Computed values

Crystal & System & Method & Remark & Adiabatic ionization energy [eV] & Vertical electron affinity [eV] \\
\hline
gaseous CoBr & name: cobalt monobromide & B2GP-PLYP-D3(BJ)//ωB97X-D3(BJ) & not checked against measurements; spin-contaminated; an electronic state is unsure & 8.09 & 1.61 \\